DFT results

Q: What does r2SCAN give for MnTi4Se8 (F-43m)?
A: The field gradient Vzz (Mn) is 0.23 ×10²¹ V/m², the field gradient's asymmetry (Mn) is 0.00, the quadrupole coupling size (Mn) is 1.83 MHz, the highest NQR line (Mn) is 0.550 MHz, the field gradient Vzz (Ti) is 1.91 ×10²¹ V/m² and the field gradient's asymmetry (Ti) is 0.07.

Task: estimate the r2SCAN+U result for RaSrCu2O4 (P4/mmm).
Answer: field gradient Vzz (Ra) -63.2 ×10²¹ V/m², field gradient's asymmetry (Ra) 0.00, field gradient Vzz (Sr) -5.74 ×10²¹ V/m², field gradient's asymmetry (Sr) 0.00, quadrupole coupling size (Sr) 42.3 MHz and highest NQR line (Sr) 7.05 MHz

Task: estimate the r2SCAN result for LaFeC2 (Cc).
Answer: field gradient Vzz (La) 3.85 ×10²¹ V/m², field gradient's asymmetry (La) 0.83, quadrupole coupling size (La) 19.2 MHz, highest NQR line (La) 3.81 MHz, field gradient Vzz (Fe) 8.70 ×10²¹ V/m² and field gradient's asymmetry (Fe) 0.74

Task: estimate the r2SCAN result for InCr2S4 (Fd-3m).
Answer: field gradient Vzz (In) 0.00 ×10²¹ V/m², field gradient Vzz (Cr) -0.80 ×10²¹ V/m², field gradient's asymmetry (Cr) 0.00, quadrupole coupling size (Cr) 2.92 MHz, highest NQR line (Cr) 1.46 MHz and field gradient Vzz (S) 6.82 ×10²¹ V/m²

Q: What does r2SCAN give for Ta2FeB2 (Immm)?
A: The field gradient Vzz (Ta) is -3.91 ×10²¹ V/m², the field gradient's asymmetry (Ta) is 0.61, the quadrupole coupling size (Ta) is 299 MHz, the highest NQR line (Ta) is 61.7 MHz, the field gradient Vzz (Fe) is -5.25 ×10²¹ V/m² and the field gradient's asymmetry (Fe) is 0.45.

Task: estimate the r2SCAN result for LiPb2RhO6 (P21/c).
Answer: field gradient Vzz (Li) 0.186 ×10²¹ V/m², field gradient's asymmetry (Li) 0.17, quadrupole coupling size (Li) 0.179 MHz, highest NQR line (Li) 0.090 MHz, field gradient Vzz (Pb) 16.2 ×10²¹ V/m² and field gradient's asymmetry (Pb) 0.89

Task: estimate the r2SCAN result for Ag2Au2Ga (Cmcm).
Answer: field gradient Vzz (Ga) 7.00 ×10²¹ V/m², field gradient's asymmetry (Ga) 0.39, quadrupole coupling size (Ga) 29.0 MHz and highest NQR line (Ga) 14.9 MHz

Q: What does r2SCAN give for Sc4Co7Ge6 (Im-3m)?
A: The field gradient Vzz (Sc) is 5.28 ×10²¹ V/m², the field gradient's asymmetry (Sc) is 0.06, the quadrupole coupling size (Sc) is 28.1 MHz, the highest NQR line (Sc) is 6.01 MHz, the field gradient Vzz (Ge) is 3.00 ×10²¹ V/m² and the field gradient's asymmetry (Ge) is 0.00.